Simulation summary

crystal	space group	functional	result
LaNd3Ge2S2	I4/mmm	r2SCAN+rVV10	formation energy from the elements -1.72 eV/atom
NaLiAl$_{2}$S$_{4}$	Pc	HSE06	calculated VBM–CBM gap 4.95 eV
Co$_{4}$C	Pm-3m	r2SCAN	D$_{calc}$ 8.07 g cm⁻³; cohesive energy E$_{c}$ 5.02 eV/atom
FeMoO4Br	P4/nmm	r2SCAN+U+rVV10	D$_{calc}$ 3.98 g cm⁻³; energy relative to the most stable decomposition products 20 meV/atom